CuAu-I ordered In<sub>0.5</sub>Ga<sub>0.5</sub>As, Fe incorporated on the Ga sublattice, ordered alloy, lowest-energy configuration for each charge state; HSE06 hybrid DFT (remark: not checked against measurements); relaxation volume (charge -1, Fermi level at the valence band top): 0.5 Å³; relaxation volume (charge -1, Fermi level at the conduction band bottom): -16.2 Å³; slope of the formation energy with tensile biaxial strain in the (001) plane (charge -1, Fermi level at the valence band top): 11 meV/%; slope of the formation energy with tensile strain under uniaxial stress along [100] of the tetragonal cell (charge -1, Fermi level at the valence band top): 5 meV/%
α-cristobalite SiO<sub>2</sub>(101) bearing 4.9 Si-H bonds per nm², O atom (bonded to O and Si of the surface) of adsorbed atomic O, surface concentration Γ = 0.61 nm⁻²; HSE06 ΔSCF on r²SCAN+rVV10 geometries (remark: not checked against measurements; at best metastable, as a reacted form is lower; a bond of the surface opens; less sure, as electrons probably drifted into a level that the hole pulls down); core-level O 1s binding-energy shift (relative to O bonded to 2 H in gaseous H2O): -1.06 eV
ScAl (Pm-3m), dissolved Mo, rich limits set by the pure elements or spontaneous vacancies, ignoring other compounds; optB86b-vdW on r²SCAN geometries (remark: the same calculation in r2SCAN missed its lab check; this route is in doubt); equilibrium activation energy of diffusion by Sc vacancies, from its most stable site (Sc-rich): 5.03 eV; equilibrium activation energy of diffusion by Al vacancies, from its most stable site (Sc-rich): 3.40 eV; equilibrium activation energy of diffusion by Sc vacancies, from its most stable site (Al-rich): 2.17 eV; equilibrium activation energy of diffusion by Al vacancies, from its most stable site (Al-rich): 4.35 eV
H<sub>3</sub>PO<sub>4</sub>-driven Si-O bond rupture in SiF-O at a corner of the triangular prism Si<sub>6</sub>O<sub>9</sub>, along the edge between its two triangles, with H on the other corners, in water (cluster model of SiO<sub>2</sub>), plus 3 explicit H2O, etchant conc. 1 M, proceeding associatively; ωB97M-V/SMD//B3LYP-D4 (remark: this method missed its lab check); electronic energy of the third intermediate relative to the separated reactants (adduct): -14.1 kJ/mol; electronic energy of the product complex relative to the separated reactants: -33.0 kJ/mol
perovskite-type SrTiO<sub>3</sub> in which calcium replaces 4 of the strontium atoms in 8 formula units, one quasi-random arrangement, film strained +2% biaxially in the (111) plane, P1 structure; DFT (PBEsol) (remark: not checked against measurements); theoretical band gap: 2.17 eV
InAs (F-43m) at 6.25% Hg occupancy of the In site (1.1×10²¹ Hg atoms per cm³), regular array of uncharged dopant atoms, r2SCAN+rVV10-optimized cell of the undoped host, spin-orbit effects omitted; LAK on r²SCAN geometries (remark: not checked against measurements); number of free holes per dopant: 1
RuTi (Pm-3m), Ni on Ti's site; r2SCAN meta-GGA; Bader charge of Ni: 0.00 e; magnetic moment of Ni: 1.16 μB; relaxation volume: -3.4 Å³; shortest Ni-Ru distance: 2.68 Å; shortest Ni-Ti distance: 2.98 Å
clean Mo(110) surface, band of the rock of CH3 bonded to Al (mixed with the Al-C stretch of CH3 bonded to Al; the higher in wavenumber of 2 such; one mode per cell) at the reacting site after the step AlMe2(OiPr) → AlMe(OiPr)* + Me*, 1.1 nm² supercell; r²SCAN+rVV10 (remark: such values missed their lab check in r2SCAN+rVV10; the product may have lower forms); harmonic wavenumber: 668 cm-1
amorphous In-Ga-Zn-O (In:Ga:Zn = 3:1:1), In atom (neighbours O at 2.05, 2.06, 2.11, 2.14 and 2.60 Å; nearest metal Ga at 3.09 Å; 2.29 Å from the defect) at an O vacancy with one H 2.9 Å away (charge 0; as H on metal; the missing O was bonded to 2 In, 1 Ga and 1 Zn; the metals nearest to the vacant site are Ga at 1.6 Å, In at 2.2 Å, In at 2.3 Å, Zn at 2.4 Å and Ga at 3.2 Å); LAK on r²SCAN geometries (remark: not checked against measurements; a learned potential made the glass; the structure isn't a minimum in HSE06; it may ionize in a larger cell; the isotropic part lacks core polarization; this form is never the stable one in HSE06); isotropic ¹¹⁵In hyperfine coupling: 25.8 MHz; principal ¹¹⁵In hyperfine value (smallest in size): 19.7 MHz; principal ¹¹⁵In hyperfine value (middle in size): 21.8 MHz; principal ¹¹⁵In hyperfine value (largest in size): 36.0 MHz
amorphous In-Ga-Zn-O (In:Ga:Zn = 3:2:1), In atom (bonded to 5 O; to 6 O without the defect; 2.60 Å from the defect) at interstitial H (charge -1; as a hydroxyl; nearest metals Ga at 2.4 Å, Ga at 2.5 Å, In at 2.6 Å, In at 2.9 Å and Ga at 3.3 Å); HSE06 on r²SCAN geometries (remark: such values missed their lab check, which had only other elements; a learned potential made the glass; metals trap two of the electrons, and in HSE06 such forms are almost never as stable as charge +1); quadrupole coupling C_Q of ¹¹⁵In: -280 MHz
exit-channel complex of the gas-phase SiH<sub>2</sub>ClCH<sub>3</sub> + Al(CH<sub>3</sub>)<sub>3</sub> → SiH<sub>2</sub>(CH<sub>3</sub>)<sub>2</sub> + Al(CH<sub>3</sub>)<sub>2</sub>Cl ligand exchange, total electron spin 0; PW6B95-D3(BJ)//ωB97X-D3(BJ) (remark: not checked against measurements); enthalpy at 298 K relative to the separated reactants: -110.7 kJ/mol
amorphous In-Ga-Zn-O (In:Ga:Zn = 2:1:3), Zn atom (bonded to 5 O; 3.38 Å from the defect) at an O vacancy holding one H (charge +1; as H on metal; the missing O was bonded to 1 In and 2 Zn; nearest metals Zn at 1.8 Å, In at 2.0 Å, Zn at 2.6 Å, Zn at 3.4 Å and Zn at 3.4 Å); r2SCAN meta-GGA (remark: not checked against measurements; a learned potential made the glass; without the cell's charged background, about 0.2 eV higher per unit of positive charge; with the core hole its sign may differ); initial-state Zn 1s binding-energy shift (relative to its element's mean in the defect-free film): -0.22 eV; initial-state Zn 1s binding-energy shift (relative to the same atom without the defect): 0.04 eV